compound & symmetry & method & palladium electric field gradient (V$_{zz}$) [×10²¹ V/m²] & η of the EFG at Pd & abs(C$_{Q}$) for Pd [MHz] & highest Pd NQR frequency [MHz] \\
\hline
Co$_{8}$Pd & I4/mmm, #139 & r2SCAN & 1.60 & 0.00 & 25.5 & 7.66 \\